First-principles data

Within GGA-PBE, tetragonal Mn4Rh (I4/m) is found to have a ρ of 8.64 g/cm^3, an E_compound − E_competing phases of 53 meV/atom, a cohesive energy per atom of 4.32 eV/atom and a N(EF) of 0.72 per eV per atom.

monoclinic C2H5OCl (P21) was studied in r²SCAN+D4, where its ρ equals 1.33 g/cm^3 and its E_compound − E_competing phases equals 383 meV/atom.

rhombohedral RbPt2Te3 (R-3m) was studied in r²SCAN+rVV10, where its ρ equals 7.75 g/cm^3, its E_compound − E_competing phases equals -24 meV/atom and its cohesive energy per atom equals 4.08 eV/atom.

orthorhombic Al2O2BrCl (Pmm2) was studied in r²SCAN, where its ρ equals 3.44 g/cm^3, its E_compound − E_competing phases equals 30 meV/atom and its cohesive energy per atom equals 5.07 eV/atom.

cubic Li7Pd (Fm-3m) was studied in r²SCAN, where its ρ equals 1.93 g/cm^3, its E_compound − E_competing phases equals 49 meV/atom, its cohesive energy per atom equals 1.98 eV/atom and its N(EF) equals 0.37 per eV per atom.

cubic TaRe (Pm-3m) (no spin) was studied in r²SCAN, where its ρ equals 18.84 g/cm^3, its cohesive energy per atom equals 8.26 eV/atom and its N(EF) equals 0.21 per eV per atom.

cubic TaO (Pm-3m) was studied in r²SCAN, where its ρ equals 13.17 g/cm^3, its cohesive energy per atom equals 7.56 eV/atom and its N(EF) equals 0.266 per eV per atom.

orthorhombic RbP2N3S (Pma2) was studied in r²SCAN+rVV10, where its ρ equals 3.34 g/cm^3, its E_compound − E_competing phases equals 187 meV/atom and its cohesive energy per atom equals 4.24 eV/atom.

orthorhombic VIBr2 (Cmcm) was studied in r²SCAN+rVV10, where its ρ equals 4.57 g/cm^3, its E_compound − E_competing phases equals 25 meV/atom and its cohesive energy per atom equals 3.32 eV/atom.

Within r²SCAN+rVV10, Sn2GeTe3 (P-3m1) is found to have a ρ of 6.45 g/cm^3, an E_compound − E_competing phases of 21 meV/atom and a cohesive energy per atom of 3.27 eV/atom.

Within r²SCAN, tetragonal Li2CoNi3Ge2 (P-4m2) is found to have a ρ of 7.39 g/cm^3, a cohesive energy per atom of 3.99 eV/atom and a N(EF) of 0.42 per eV per atom.

CsPbF3 (R3c) was studied in r²SCAN, where its ρ equals 5.97 g/cm^3, its E_compound − E_competing phases equals -15 meV/atom and its cohesive energy per atom equals 3.93 eV/atom. Experiment gives CsPbF3 (Pm-3m) a density of 6 g/cm³.

Within r²SCAN, La3Pd3In3H2 (P-62m) (no spin) is found to have a ρ of 8.02 g/cm^3, a cohesive energy per atom of 4.06 eV/atom and a N(EF) of 0.703 per eV per atom.

Within r²SCAN+rVV10, ThIrC6 (P6/mmm) is found to have a ρ of 8.61 g/cm^3, a cohesive energy per atom of 7.72 eV/atom and a N(EF) of 0.346 per eV per atom.

orthorhombic U2WOs2 (Cmcm) (no spin) was studied in r²SCAN, where its ρ equals 19.68 g/cm^3, its cohesive energy per atom equals 7.10 eV/atom and its N(EF) equals 0.609 per eV per atom.

Within GGA-PBE, monoclinic MoP6 (P2/m) is found to have a ρ of 4.00 g/cm^3, an E_compound − E_competing phases of 212 meV/atom, a cohesive energy per atom of 3.93 eV/atom and a N(EF) of 0.40 per eV per atom.

Within r²SCAN, C15 HfFe2 is found to have a ρ of 11.09 g/cm^3, an E_compound − E_competing phases of -110 meV/atom, a cohesive energy per atom of 5.49 eV/atom and a N(EF) of 0.47 per eV per atom.

Within HSE06+D3, rhombohedral TlNdSe2 (R-3m) is found to have a ρ of 7.19 g/cm^3 and an E_compound − E_competing phases of -3 meV/atom.

Within r²SCAN+rVV10, tetragonal CsNaMn2As2 (P4mm) is found to have a ρ of 4.41 g/cm^3 and a cohesive energy per atom of 3.14 eV/atom.

monoclinic KVMoO6 (Cm) was studied in r²SCAN, where its ρ equals 3.57 g/cm^3, its E_compound − E_competing phases equals 21 meV/atom and its cohesive energy per atom equals 5.47 eV/atom.

Within r²SCAN, tetragonal Sc2NiSi6 (I4/mmm) is found to have a ρ of 3.74 g/cm^3, an E_compound − E_competing phases of 308 meV/atom, a cohesive energy per atom of 4.76 eV/atom and a N(EF) of 0.44 per eV per atom.

tetragonal SmBi2O4I (P4/mmm) was studied in GGA-PBE, where its ρ equals 8.11 g/cm^3.

Within r²SCAN, tetragonal Ba4PdH2F6 (I4/mmm) is found to have a ρ of 5.13 g/cm^3, an E_compound − E_competing phases of 15 meV/atom and a cohesive energy per atom of 4.77 eV/atom.

Within r²SCAN, tetragonal Rb5In4I9 (I4/mmm) is found to have a ρ of 3.97 g/cm^3, an E_compound − E_competing phases of 26 meV/atom and a cohesive energy per atom of 2.54 eV/atom.

Within r²SCAN+rVV10, cubic Cs3PS4 (I-43m) is found to have a ρ of 3.34 g/cm^3, an E_compound − E_competing phases of 94 meV/atom and a cohesive energy per atom of 3.43 eV/atom.

Ti2Mn4Pd3 (P4/nmm) was studied in r²SCAN, where its ρ equals 7.73 g/cm^3, its E_compound − E_competing phases equals 36 meV/atom, its cohesive energy per atom equals 4.23 eV/atom and its N(EF) equals 0.56 per eV per atom.

Within r²SCAN, monoclinic Y2Rh3Si2 (C2/m) is found to have a ρ of 7.31 g/cm^3, an E_compound − E_competing phases of 137 meV/atom, a cohesive energy per atom of 5.82 eV/atom and a N(EF) of 0.34 per eV per atom.

monoclinic ZnIn2S4 (P21) was studied in r²SCAN+rVV10, where its ρ equals 4.10 g/cm^3, its E_compound − E_competing phases equals 112 meV/atom and its cohesive energy per atom equals 3.48 eV/atom. As measured, ZnIn2S4 (layered hexagonal) has a density of 4.38 g/cm³.

Within GGA-PBE, trigonal CsNa2Bi3F12 (P3) is found to have a ρ of 5.98 g/cm^3, an E_compound − E_competing phases of 39 meV/atom and a cohesive energy per atom of 3.88 eV/atom.

Within r²SCAN, RuCuZn2 (Fm-3m) is found to have a ρ of 9.53 g/cm^3, a cohesive energy per atom of 3.34 eV/atom and a N(EF) of 0.25 per eV per atom.

monoclinic BaSiB2O6 (P21/c) was studied in r²SCAN, where its ρ equals 4.16 g/cm^3 and its cohesive energy per atom equals 6.56 eV/atom.

monoclinic Hf3BN (P21/m) was studied in r²SCAN, where its ρ equals 12.91 g/cm^3, its cohesive energy per atom equals 7.22 eV/atom and its N(EF) equals 0.484 per eV per atom.